Simulation summary

With GGA-PBEsol, we obtain for orthorhombic Mo2TaTi (space group Pmmm) a crystal density of 11.02 g/cm³, an average distance from each atom to its closest neighbor of 2.693 angstrom, a lattice parameter a of 3.153 angstrom, a lattice parameter b of 4.366 angstrom, a c of 4.604 angstrom and an average nearest-neighbor distance at the 8-coordinate Mo site of 2.741 angstrom. Calculations on Cd3Mg3S5Se (space group P3m1) with WC yield an effective mass of electrons of 0.18 m_0.